noncentrosymmetric orthorhombic Pca2₁ polymorph of HfO₂, (101) film, equibiaxial strain +1%, lowest known unconstrained path from this search for polarization switching in 32 f.u. | HSE06 on r²SCAN+rVV10 geometries | calculated band gap (at the transition state) 6.1 eV
one Mo atom on a free-standing InSe monolayer missing one Se atom from its upper face | HSE06+rVV10 on r²SCAN+rVV10 geometries (remark: not checked against measurements; the highest hop lies on one face, not in the crossing; leaving the opening costs more) | barrier to cross the sheet from its most stable binding site 3.04 eV
the gas-phase ion-pair formation e⁻ + Pd(allyl)H → PdH⁻ + allyl⁺ + e⁻ | r²SCAN-D4//ωB97X-D3(BJ) (remark: not checked against measurements) | thermochemical reaction threshold ΔE(0 K) 9.22 eV
hydroxylated hexagonal La₂O₃(0001) surface with 10.0 OH/nm², reaction O-H* + ZrCp(NMe2)3 → O-Zr(C5H5)(NMe2)2* + HNMe2 (first ligand exchange), slab model with a 1.20 nm² lateral cell | transition-state theory on ωB97M-V//r²SCAN+rVV10 (remark: r2SCAN+rVV10 missed its lab check on barriers) | common logarithm of the rate constant in s⁻¹ for the adsorbed reactant to cross the barrier at 100 °C 9.4 | common logarithm of the rate constant in s⁻¹ for the adsorbed reactant to cross the barrier at 200 °C 10.0 | common logarithm of the rate constant in s⁻¹ for the adsorbed reactant to cross the barrier at 300 °C 10.4 | common logarithm of the rate constant in s⁻¹ for the adsorbed reactant to cross the barrier at 400 °C 10.7
nickel monoaluminide [Pm3̄m], surface step running in the [011] direction on the (100) facet with aluminum termination, unreconstructed, one layer high, from the vicinal (6 -1 1) surface with terraces 12.2 Å wide, second lowest-energy edge termination in PBEsol at midway chemical potentials, whose least coordinated atom is Al with 6 neighbours, stoichiometric | RPBE on rescaled PBEsol geometries (remark: the same calculation in r2SCAN+rVV10 missed its lab check) | ledge formation energy per edge repeat unit 322 meV | step formation energy β per unit length 78.2 meV/Å
Be-doped rock-salt MgO (4 Be replacing Mg in 16 formula units), one quasi-random cell, (001) film at +1% biaxial strain, space group P1, pseudocubic axes a ≤ b, single domain at 0 K and fixed strain | LDA (remark: the same calculation in r2SCAN+rVV10 missed its lab check; r2SCAN+rVV10 misses the rise in permittivity seen in real (Be,Mg)O films) | average total (electronic + ionic) dielectric constant 9.92 | out-of-plane ε(0) 9.37 | static dielectric constant ε0 in the a direction 9.99 | total (electronic + ionic) dielectric constant along b 10.4 | c-axis static dielectric constant 9.41
diamond cubic elemental silicon, Rhᵢ defect, charge-state-specific ground-state geometry | HSE06 | variation in defect formation energy with Fermi level at the top of the valence band, charge state +1, isotropic volume change of -1.5% 48 meV | variation in defect formation energy with Fermi level at the top of the valence band, charge state +1, isotropic volume change of +1.5% -44 meV | E_form(ε = -1%) − E_form(ε = 0), uniaxial σ ∥ [110], q = +1, EF = EV, lowest-energy orientation 91 meV | E_form(ε = +1%) − E_form(ε = 0), uniaxial σ ∥ [110], q = +1, EF = EV, lowest-energy orientation 20 meV
corundum (aluminum(III) oxide), (V_O–C_O) defect complex, charge +2, atom: O with 1 C at 1.75 Å and 4 Al at 1.85 to 2.24 Å, 1.7 Å from the defect | HSE06 ΔSCF on r²SCAN geometries (remark: such values missed their lab check) | O 1s core-electron binding energy shift (ΔCEBE) relative to the pristine lattice 1.80 eV
SiH₃OC(CH₃)(CHC(CH₃)(O))(ads) → SiH₂OC(CH₃)(CHC(CH₃)(O))(ads) + H(ads) on Ir(211) | RPBE//rev-vdW-DF2 (remark: it probably has a faster way to split; the saddle is mainly another motion than the bond's breaking) | transition-state level on the energy profile, with the gas-phase reactant as zero -0.68 eV
TaN/GaN/TaN stack in short circuit ((0001)-oriented wurtzite film, Ta-terminated (111) electrodes), 8 cation planes thick, rock-salt TaN strained to fit the film, single domain, planes counted from the interface that the polarization points away from | r²SCAN+rVV10 (remark: not checked against measurements; an interface reacted) | DOS(EF) of cation plane 7 0.050 per eV per cation | DOS(EF) of cation plane 8 0.15 per eV per cation
MFM capacitor at V = 0 (film: Pca21 Hf₀.₅Zr₀.₅O₂ (111), both electrodes: Ru (0001)), 6 cation planes thick, ordered alloy, hcp Ru strained to fit the film, abrupt single-domain model, polarization counted from cubic fluorite, with Al in place of all the outermost cations and 1/2 O removed for each outermost cation at its top interface, polarized toward the top interface, at the interface that the polarization points toward | r²SCAN+rVV10 (remark: not checked against measurements) | interplanar distance from the film's interfacial cation layer to the nearest electrode plane 2.41 Å | electrode rumpling (first atomic layer) 0.11 Å | areal charge density σ of the nearer electrode half from Bader analysis -1.61 e/nm² | mean O Bader charge (outermost O sites of the film) -1.36 e | largest outward offset of the film's O from its terminal cation layer 1.01 Å
amorphous Si2N2O with 1.7 NH2, 3.4 OH and 3.4 NH per nm², reaction N-H* + MoCl5 → N-MoCl4* + HCl at a full inhibitor layer of (dimethylamino)trimethylsilane (bound by SiMe3(NMe2) + H* → SiC3H9* + C2H7N; 2.5 per nm²), less one molecule per cell,, 1.18 nm² cell | r²SCAN+rVV10 (remark: one patch of a glass that a learned potential made; the slab has a lower form) | qB(reacting N, TS) from Bader charge analysis -1.53 e | qB(reacting H, TS) from Bader charge analysis 0.44 e | qB(reacting Mo, TS) from Bader charge analysis 2.06 e | qB(reacting Cl, TS) from Bader charge analysis -0.60 e
O at an interstitial site in amorphous In-Ga-Zn oxide (In:Ga:Zn = 2:1:3 at. ratio), at a site where it rests at charge 0 as a peroxide ion, with O bonded to In at 2.15 Å, In at 2.27 Å, and O bonded to Zn at 1.93 Å, Zn at 2.07 Å | r2SCAN (remark: a learned potential made the glass; not checked against measurements, and a related check on crystals missed; the RPA puts such levels lower in energy; one site in one model) | transition level ε(0/-2) measured down from the CBM 0.48 eV
amorphous Si3N4 with 4.3 NH2 and 4.3 NH per nm², reaction N-H* + HfCp(NMe2)3 → N-Hf(C5H5)(NMe2)2* + HNMe2 (HfCp(NMe2)3 = (cyclopentadienyl)tris(dimethylamido)hafnium) at a full inhibitor layer of hexafluoroacetylacetone (enol) (bound by Hhfac + NH2* → C5HO2F6* + NH3; 1.7 per nm²), less one molecule per cell,, 1.16 nm² cell, gas at 10 Pa | transition-state theory on r²SCAN+rVV10 (remark: not checked against measurements; its edge-sharing tetrahedra may be unusually reactive; one patch of a glass that a learned potential made; the slab has a lower form; with estimated vibrations) | Arrhenius activation energy for reaction from the adsorbed state (250 °C) 0.62 eV | lg(A/s⁻¹) for the forward reaction of the adsorbed reactant, T = 250 °C 11.1 | log10(k/s⁻¹) from the adsorbed state at 250 °C 5.1 | base-10 logarithm of the reverse rate coefficient in s⁻¹ at 250 °C 8.8 | base-10 logarithm of the reactive sticking coefficient, 250 °C -3.9
RuAl [Pm-3m], Ge on Al's site at the antiphase boundary on (112), with a shift of 1/2[11-1], after sliding sideways from the ideal structure | PBEsol on r²SCAN geometries (remark: not checked against measurements) | segregation energy at the site closest to the fault plane (negative = bound) 0.117 eV
the reaction CHNH* → HCN* + H* on Hf/N-terminated HfN(100) | RPBE//rev-vdW-DF2 (remark: the program warned about an electronic state) | activation barrier relative to the adsorbed reactant 1.45 eV